formula & space group & case & theory & remark & result \\
\hline
gas-phase reaction Hhfac → hfac + H & - & Hhfac: hexafluoroacetylacetone (enol), hfac: hexafluoroacetylacetonate & a collision-limit estimate on PBE0-D3(BJ) with Lindemann falloff & not checked against measurements & decadic logarithm of the maximum rate coefficient in s⁻¹ at 300 °C in 100 Pa of N2 -20.1 \\
4-atom tungsten nucleus on the clean monoclinic HfO2(-111) surface & - & before reaction with the surface & rev-vdW-DF2 & the same calculation in r2SCAN+rVV10 missed its lab check & energy of the heaped or upright form less the flat-lying form 0.32 eV \\
gas-phase dissociative electron attachment e⁻ + Mo(PhEt)2 → Mo(PhEt)⁻ + PhEt & - & PhEt: ethylbenzene & PBE0-D3(BJ)//ωB97X-D3(BJ) & not checked against measurements & thermochemical threshold at 0 K 3.09 eV \\
gaseous Al(tBu)2 & - & name: bis(tert-butyl)aluminium & ωB97X-D3(BJ) & - & zero-point energy 6.595 eV \\
originally adsorbate-free Ge(100) with buckled dimer rows in p(2×2) order, with 0.8 HCl nm⁻² added by adsorption & - & removal of one surface atom as GeCl(g), periodic surface cell, 1.28 nm² in area & HSE06//r2SCAN+rVV10 & not checked against measurements; an upper bound & lowest removal energy found among the sites, with any ligands supplied by the surface 4.47 eV \\
gaseous W(C6H6) & - & name: (benzene)tungsten & r2SCAN-D4//ωB97X-D3(BJ) & the singlet is spin-contaminated, so the true gap may differ much; a ground state's spin is unsure & electronic energy of the singlet state with respect to the triplet state 0.09 eV \\
Ni ad-cluster of 4 atoms on a freestanding MoS2 sheet one layer thick, lacking one in 16 of its top S atoms & - & lowest-energy isomer identified, without surface reaction & GGA-PBEsol & the same calculation in r2SCAN+rVV10 missed its lab check & formation energy per atom relative to the bulk metal 0.95 eV; cluster binding energy per atom with respect to atoms in vacuum (> 0 if bound) 4.51 eV \\
the reaction HCl* → Cl* + H* on Si-terminated C49-TiSi2(021) (axes a < c < b) & - & - & rev-vdW-DF2 & - & TS Cl···H distance (bond cleavage) 1.43 angstrom; imaginary frequency of the transition state (magnitude, rigid slab) 67 1/cm; Bader charge on the adsorbate in the transition state (net) -0.25 e; ZPE correction to the forward barrier -0.05 eV \\
dissociation of adsorbed SiI3CH2CHCH2 into adsorbed SiI2CH2CHCH2 and I on the Co/Si-terminated CoSi(100) surface & - & - & r2SCAN+rVV10//rev-vdW-DF2 & not checked against measurements; a pose with a barely broken bond is lower; the slab's lower magnetic state isn't used & energy change of the surface reaction, each species adsorbed on its own -1.53 eV \\
a-InGaZnO4 (cooling rate 270 K/ps) & - & O atom (of those within 4 Å) whose 1s level changes most at an O vacancy (charge +2) & r2SCAN with half a core hole & such values missed their lab check; a learned potential made the glass; some sites aren't minima in HSE06; some sites include a lasting rearrangement of the glass & chemical shift of the O K-edge NEXAFS onset from the same atom's defect-free value, mean across 16 sites -0.33 eV; change in onset energy of an atom's O K-edge absorption on introducing the defect, lowest of 16 sites -1.53 eV; shift in the O K-edge onset energy relative to the same atom in the defect-free structure, highest value among 16 sites 0.71 eV; O K-edge NEXAFS onset shift scatter (1σ, N = 16 sites) 0.56 eV; chemical shift of the O K-edge NEXAFS onset from the same atom's defect-free value, mean across the 3 sites with 1 In and 2 Ga in the first coordination shell -0.31 eV; shift of the onset of the O K-edge absorption (relative to the same atom without the defect, mean over the 4 sites where it's bonded to 1 In, 1 Ga and 2 Zn) -0.11 eV \\
isolated neutral Ne–Bi diatomic system & - & energetically lowest electronic state obtained & scalar-relativistic r2SCAN & - & E(next) − E(lowest) for the electron configurations found at R = 0.4 Å 0.77 eV; E(next) − E(lowest) for the electron configurations found at R = 1.6 Å 0.91 eV; E(next) − E(lowest) for the electron configurations found at R = 1.8 Å 0.47 eV; E(next) − E(lowest) for the electron configurations found at R = 2 Å 0.08 eV; E(next) − E(lowest) for the electron configurations found at R = 2.2 Å 0.58 eV; E(next) − E(lowest) for the electron configurations found at R = 2.4 Å 0.95 eV \\
bare Mo(110) slab & - & O atom (bonded to C, and to Mo of the surface; accepting an H bond from O) of intact adsorbed acetylacetone (enol), adsorbed at an areal density of 0.89/nm² & PBEsol ΔSCF on r2SCAN+rVV10 geometries & not checked against measurements & core-level O 1s binding-energy shift (relative to O bonded to C in gaseous Hacac, after adding the adsorbate-free surface's work function) -1.25 eV \\
isolated neutral Ga–Br diatomic system & - & for the lowest-energy unrestricted determinant found & scalar-relativistic r2SCAN & - & S² expectation value at an internuclear distance of 0.25 Å 0.00; S² expectation value at an internuclear distance of 0.3 Å 2.00; S² expectation value at an internuclear distance of 0.35 Å 2.01; S² expectation value at an internuclear distance of 0.4 Å 2.01; S² expectation value at an internuclear distance of 0.45 Å 2.00; S² expectation value at an internuclear distance of 0.5 Å 2.00 \\
a-InGaZnO (In:Ga:Zn = 2:1:2) & - & O atom (bonded to 2 In and 1 Zn; to 2 In and 2 Zn without the defect; 3.78 Å from the defect) at interstitial H (charge +1; as a hydroxyl; nearest metals Zn at 2.5 Å, Zn at 2.5 Å, Zn at 2.5 Å, In at 2.6 Å and In at 2.7 Å) & HSE06 on r2SCAN geometries & such values missed their lab check; a learned potential made the glass; the structure isn't a minimum in HSE06 & ¹⁷O NMR quadrupolar coupling parameter C_Q 2.29 MHz \\
amorphous In-Ga-Zn oxide (In:Ga:Zn = 1:4:1) & - & Zn atom (neighbours O at 1.95, 1.97, 2.05 and 2.09 Å; nearest metal Ga at 3.21 Å; 3.27 Å from the defect) at an O vacancy (charge +1; the missing O was bonded to 3 Ga; nearest metals Ga at 1.8 Å, Ga at 2.4 Å, Ga at 2.8 Å, Ga at 2.9 Å and Ga at 3.1 Å) & HSE06 on r2SCAN geometries & not checked against measurements; a learned potential made the glass; the isotropic part lacks core polarization; this form is never the stable one in HSE06 & isotropic HFCC of ⁶⁷Zn 2.6 MHz; principal value of A(⁶⁷Zn) with the smallest magnitude 1.4 MHz; intermediate-magnitude principal value of the ⁶⁷Zn hyperfine tensor 2.5 MHz; ⁶⁷Zn hyperfine principal value (largest in magnitude) 3.9 MHz \\
clean ruthenium (0001) surface & - & reaction SiH2Cl2 → SiH2Cl* + Cl* (dissociative adsorption), slab model with a 1.01 nm² lateral cell & r2SCAN+rVV10 & not checked against measurements; other bonds change too & reaction energy with the separated reactants as the zero of energy, to the product -4.00 eV \\
SiH3OH(a) → SiH2OH(a) + H(a) on the (110) face of CsCl-prototype RuSi terminated by both Ru and Si & - & - & harmonic transition-state theory on RPBE//rev-vdW-DF2 & it probably has a faster way to split & log₁₀ of the forward rate constant kf (s⁻¹) at 200 °C 9.6; log₁₀ of the forward rate constant kf (s⁻¹) at 300 °C 10.3; log₁₀ of the forward rate constant kf (s⁻¹) at 400 °C 10.8; log10 of the backward rate constant in site⁻¹ s⁻¹ at 300 °C and unit coverages 10.2; log10 of the fraction of gas-phase collisions with the surface that lead to reaction at 300 °C 0.0 \\
the aqueous cleavage of the Ge-S bond of GeH2(OH)-SGeH3 (a cluster model of GeS2) by OH⁻ & - & 3 further explicit waters, etchant at 1 mol/L, associative path & LC-ωPBE-D3(BJ)/SMD//B3LYP-D4 & this method missed its lab check; the change with temperature is unreliable & log10 of the Eyring rate constant per bond (s⁻¹) at 80 °C and 1 M etchant 3.9 \\
Bi-doped Al Σ5 (210)[001] symmetric tilt grain boundary (fcc) & - & replacing Al at the most compressed boundary site, coverage of one solute atom per 0.89 nm² & r²SCAN & this method missed its lab check & solute segregation energy, referenced to a substitutional site in bulk Al (negative values favour segregation) -0.07 eV \\
(0001)-oriented α-quartz (SiO2) with 9.7 × 10¹⁴ geminal surface hydroxyls per cm² & - & etch step (*O)Si(OH)3 + HF(g) → *OH + SiF(OH)3(g) (HF breaking the last Si-O back bond; once the site has reacted with 1 H2O), simulation box with 1.44 nm² in-plane area & r2SCAN+rVV10 & not checked against measurements & adsorption energy ΔE_ads of the unreacted species (more negative = more strongly bound) -0.36 eV; reaction energy ΔEr (free reactants → free products) 0.46 eV; ΔE_rxn from isolated reactants to adsorbed products (before desorption) -0.75 eV; E_des of the gaseous product 1.21 eV \\
ZrB2 & P6/mmm & Cu on Zr's site & optB86b-vdW on r2SCAN geometries & not checked against measurements; may not be converged with the cell's size & E_sol(Cu), μ_Cu = E_bulk(Cu), μ_Zr = E_bulk(Zr) 4.95 eV \\
amorphous In-Ga-O with In:Ga = 3:1 & - & O atom (neighbours In at 2.04 Å (which has 4 O), In at 2.06 Å (5 O), In at 2.09 Å (5 O); 2.54 Å from the defect) at an O vacancy (charge 0; the missing O was bonded to 2 In and 1 Ga; nearest metals Ga at 1.6 Å, In at 2.2 Å, In at 2.6 Å, Ga at 3.0 Å and In at 3.6 Å) & r2SCAN ΔSCF & not checked against measurements; a learned potential made the glass & O 1s core-level shift (CLS) from the mean O binding energy in the pristine film 0.10 eV \\
titanium(IV) carbide & Fm-3m, no. 225 & Ni_Ti & r²SCAN & not checked against measurements & E_sol(Ni), μ_Ni = E_bulk(Ni), μ_Ti = E_bulk(Ti) 4.93 eV \\
isolated neutral Co–Te diatomic system & - & lowest-energy electronic solution found, classical scattering integral over the repulsive part of the pair potential, energy as ECM & scalar-relativistic CCSD(T) & not checked against measurements; less sure, as one determinant describes the pair poorly & σm at 100 eV 4.39 Å² \\
4H-SiC(0001), with one H on each top Si atom, after adsorbing 1.0 O per nm² & - & reaction H2O(g) → O(surface) + H2(g), periodic surface cell, 0.98 nm² in area & r2SCAN+rVV10 & this method missed its lab check on metals; on the hexagonally stacked one of this polytype's two terraces & cumulative average reaction energy up to this coverage, starting from zero -0.97 eV \\
amorphous-phase Ir20Al80 & - & liquid-quenched, without atomic vibrations & PBEsol + Kubo-Greenwood & the same calculation in r2SCAN missed its lab check on glasses; a learned potential made the glass & residual resistivity ρ0 164 micro-ohm cm \\
AlN (wurtzite) & - & stress-free, single domain & r2SCAN+rVV10 & - & piezoelectric strain coefficient d33 5.1 pm/V; piezoelectric strain coefficient d31 -2.1 pm/V; piezoelectric strain coefficient d15 -2.6 pm/V; piezoelectric strain coefficient d33,f of a laterally clamped film, along c 3.92 pm/V \\
Ir(111) slab with a p(2×2) array of O adatoms in threefold fcc positions (¼ monolayer) & - & C atom (bonded to O and Ir of the surface) of reacted CF (split into CO (with O from the slab, on Ir) and F (on Ir)), adsorbed at an areal density of 0.98/nm² & RPBE ΔSCF on r2SCAN+rVV10 geometries & its lab check passed, but had no case like this; other products may be lower & C 1s core-level binding energy (CLBE, Fermi-level reference, aligned to one measured peak) 285.84 eV \\
gaseous GaF2(OH)⁻ & - & doublet, anion of: difluoro(hydroxo)gallium & ωB97X-D3(BJ) & - & Ga Hirshfeld charge 0.21 e; partial charge per F atom (Hirshfeld) -0.42 e; Hirshfeld charge of the hydroxo ligand -0.37 e; Hirshfeld spin density on Ga 0.77; lowest Hirshfeld spin population on a single F atom 0.06; highest Hirshfeld spin population among the fluorine atoms 0.07 \\
clean Cu2O(111) surface & - & ordered monolayer of the phosphonic acid C11H25O4P (R-PO(OH)2 → RPO3H* + H*, R = 11-hydroxyundecyl, H* on a surface anion), grafting density 3.23 molecules/nm², 1 per simulation cell & rev-vdW-DF2 & not checked against measurements; a non-stoichiometric surface may be more stable; includes a rearrangement of the surface & reaction energy per molecule relative to the uncoated surface and gas-phase molecules (negative = favorable) -3.02 eV; reaction energy per unit area relative to the uncoated surface and gas-phase molecules (negative = favorable) -9.7 eV/nm² \\
MeNH2 adsorbed on bare anatase TiO2(101) & - & adsorbed without dissociation, 0.86/nm² & rev-vdW-DF2//r2SCAN+rVV10 & - & adsorption energy E_ads (negative = exothermic) -1.32 eV \\
(001)-oriented Si with an otherwise H-saturated 2×1 surface reconstruction & - & reaction B(CH3)3(g) → B(CH3)2* + CH3* (dissociative adsorption) at the two atoms of one dimer (bare Si and bare Si), simulation box cross-sectional area: 2.36 nm2 & HSE06-D3(BJ)//r2SCAN+rVV10 & r2SCAN+rVV10 missed its lab check on barriers & reaction barrier with respect to the adsorbed initial state 0.06 eV; TS energy relative to isolated reactants -0.43 eV; barrier ΔE‡ to the back reaction 1.86 eV; overall ΔE‡ (greatest rise from any state to any that follows it) 0.06 eV \\